cubic intermetallic Y3Ru4Ga4 in I-43m, #217, Mössbauer hyperfine parameters of 99Ru by r2SCAN meta-GGA -> Ru isomer shift relative to Ru metal -0.24 mm/s, Ru Mössbauer quadrupole coupling constant e²qQ -0.34 mm/s, Ru-site Vzz -4.37 ×10²¹ V/m², EFG asymmetry (Ru) 0.00
monoclinic scandium ruthenium carbide Sc3RuC4 in C2/m, #12, Mössbauer hyperfine parameters of 99Ru by r2SCAN meta-GGA -> Ru isomer shift relative to Ru metal -0.23 mm/s, Ru Mössbauer quadrupole coupling constant e²qQ 1.08 mm/s, Ru-site Vzz 13.9 ×10²¹ V/m², EFG asymmetry (Ru) 0.11